Calculated properties

PBE+D3 predicts that a 2D slab of InAgI$_{4}$ in P2/m, no. 10 (thickness of 3 layers) has a VBM depth below vacuum of 5.56 eV.
PBE+D3(BJ) gives a tellurium atom occupying a bismuth lattice site (Te$_{Bi}$) in In$_{2}$SbBi in P4mm, no. 99 (substitution level 1/8) a unit-cell parameter a of 4.893 Å, a c of 4.783 Å, an average bond length at the dopant site (4 nearest neighbors) of 3.032 Å and a ΔV$_{atom}$/V$_{atom}$ of 0.262 %.
GGA-PBEsol gives a (010) slab of β-gold monoselenide (3.8-Å-thick slab) an average nearest-neighbor distance of 2.420 Å, a geometric slab thickness excluding atomic radii of 2.920 Å and a minimum interatomic distance of 2.406 Å.
MACE-MPA-0 (machine-learned potential) gives Ba2BiPbO6 in C2/m a volume per atom of 16.8 Å3/atom.
WC gives a (001) slab of cubic zirconium nitride (4.6-Å-thick slab) (remark: doubtful: it includes the strain energy of another functional's geometry) an E$_{surf}$ of 1.65 J/m2.
GGA-PBE gives a (110) slab of CsCl-type SiCo in Pm-3m, no. 221 (9.8-Å-thick slab) a magnetic moment of 0.23 μB/atom.
AM05 predicts that a neutral La vacancy in La2PbSnO6 in R-3 (30-atom cell, from the pure elements) (remark: doubtful: it includes the strain energy of another functional's geometry) has a defect formation enthalpy ΔH$_{f}$ of 9.80 eV.
GGA-PBE gives Al$_{2}$NiTi in I4/mmm, no. 139 an electronic density of states near the Fermi level (within about 0.2 eV) of 1.030 states/eV per atom, an average v$_{F}$ of 2.170 10⁵ m/s, a spin polarization near E$_{F}$ of 13.85 % and a maximum site-projected spin moment of 0.677 Bohr magnetons.
WC gives Hf substituting for La in LaLiOS in P4/nmm (12.5% Hf) a total spin moment per cell of 1 Bohr magnetons and a maximum site-projected spin moment of 0.494 Bohr magnetons.
GGA-PBEsol predicts that a (010) slab of orthorhombic cesium lead bromide (4.5-Å-thick slab) has an electron affinity (EA) of 2.59 eV.
GGA-PBEsol gives a chlorine atom occupying an oxygen lattice site (Cl$_{O}$) in SnSrCO in P3m1, no. 156 (substitution level 1/9) a unit-cell parameter a of 3.767 Å, a c of 6.276 Å, an average bond length at the dopant site (4 nearest neighbors) of 2.720 Å and a ΔV$_{atom}$/V$_{atom}$ of 3.457 %.
GGA-PBE gives a (111)-oriented film of Ir$_{3}$Nb (approximately 9 Å thick) a theoretical bandgap of 0.00 eV.
HSE06@PBE predicts that a 2D slab of Ge$_{2}$CO$_{2}$ in I-4m2, no. 119 (thickness of 2 layers) has a theoretical bandgap of 2.90 eV.
HSEsol gives a (001)-oriented film of silica (SiO$_{2}$) (approximately 9 Å thick) an electron affinity (EA) of 4.22 eV.
LDA predicts that a gallium atom occupying a cadmium lattice site (Ga$_{Cd}$) (site 1 of 2) in ordered Mg$_{0.25}$Cd$_{0.25}$Zn$_{0.5}$O in Pm, no. 6 (substitution level 1/4) has a substitution energy of -1.80 eV.
GGA-PBE predicts that a neutral oxygen vacancy (V$_{O}$) in cubic barium zirconate in Pm-3m, no. 221 (supercell of 40 atoms) (remark: doubtful: the moment doesn't fit the electron count, so bands are partly filled on this k-mesh) has a total spin moment per cell of 0.695 Bohr magnetons and a maximum site-projected spin moment of 0.031 Bohr magnetons.
LDA predicts that a (11-20) slab of ordered ZnS$_{0.5}$Se$_{0.5}$ in P3m1, no. 156 (3.9-Å-thick slab) has an electron affinity (EA) of 3.49 eV.
PBE0@PBE gives a (11-20) slab of aluminum oxide (Al$_{2}$O$_{3}$) in R-3, no. 148 (7.2-Å-thick slab) a VBM depth below vacuum of 8.99 eV.
GGA-PBE gives B substituting for Si in PbSiGe2 in P-4m2 (1 in 8) (remark: doubtful: it includes the strain energy of another functional's geometry) a substitution energy of 1.00 eV.
LDA gives lithium bismuthate (LiBiO$_{3}$) in R-3, no. 148 an average electron effective mass of 0.30 m₀.
LDA gives a (001) slab of CuSr$_{2}$O$_{4}$ in I4/mmm, no. 139 (12.1-Å-thick slab) an E$_{surf}$ of 0.69 J/m2.
r²SCAN gives neutral antisite silicon on the germanium sublattice (Si$_{Ge}$) (site 1 of 5) in ordered Ge$_{0.625}$Si$_{0.375}$ in P3m1, no. 156 (supercell of 32 atoms) a theoretical largest gap near E$_{F}$ of 0.603 eV and a theoretical E$_{gap}$ (HOMO-LUMO) of 0.603 eV.
GGA-PBE predicts that GaAl in Cm (remark: doubtful: it includes the strain energy of another functional's geometry) has a formation energy per atom of 0.05 eV atom⁻¹.
GGA-PBE gives SnGe3 in Pmn21 a unit-cell parameter a of 4.213 Å, a lattice parameter b of 6.959 Å, a c of 7.311 Å, a ρ of 5.216 g/cm^3, an average nearest-neighbor distance of 2.536 Å and a shortest distance between non-H atoms of 2.491 Å.
SevenNet-0 (machine-learned potential) gives a (100) slab of tungsten digermanide (WGe$_{2}$) in I4/mmm, no. 139 (8.3-Å-thick slab) an E$_{surf}$ of 1.14 J/m2.
GGA-PBEsol gives NbVO$_{4}$ in Pmma, no. 51 an electronic density of states near the Fermi level (within about 0.4 eV) of 0.335 states/eV per atom, a spin polarization near E$_{F}$ of 65.29 % and a maximum site-projected spin moment of 1.517 Bohr magnetons.
r2SCAN+D4+SOC predicts that a 2D slab of matlockite-type SrFI (number of layers: 1) has a directionally averaged hole effective mass (harmonic mean) of 0.678 m₀.
optB88-vdW gives BiTlSeTe in R3m, no. 160 (remark: doubtful: the gap is so narrow that the bands may be inverted) an average electron effective mass of 0.10 m₀.
HSE06@PBE gives a (001) slab of scheelite-type lead molybdate (15.4-Å-thick slab) an electron affinity (EA) of 3.94 eV.
PW91 gives a neutral Na-on-Li antisite in NaLiNb2O6 in R3 (40-atom cell, from the pure elements) (remark: doubtful: it includes the strain energy of another functional's geometry) a defect formation enthalpy ΔH$_{f}$ of 0.29 eV.
HSEsol predicts that a 2D slab of cadmium chloride (CdCl$_{2}$) has a theoretical largest gap near E$_{F}$ of 5.395 eV and a theoretical E$_{gap}$ (HOMO-LUMO) of 5.395 eV.
PBE+D3(BJ) predicts that BiSbTe$_{3}$ in C2/m, no. 12 has a unit-cell parameter a of 20.16 Å, a lattice parameter b of 4.320 Å, a c of 7.492 Å, a ρ of 7.322 g/cm^3, an average nearest-neighbor distance of 3.038 Å and a lattice parameter β (conventional cell) of 97.10 deg.